At the RPBE ΔSCF on r2SCAN+rVV10 geometries level, a surface Ru atom (bonded to 2 H and 9 Ru, and to N of the adsorbate; level with the adsorbate-free surface's top heavy atom; one of 2 alike) beside intact adsorbed NO on Ru(0001), with a full layer of H in fcc hollows (coverage 0.99 per nm²) (remark: a bond of the surface opens) shows a BE(Ru 3d5/2) relative to the Fermi edge with single-line experimental calibration of 279.83 eV and a ΔBE(Ru 3d5/2) vs. the substrate peak of -0.16 eV.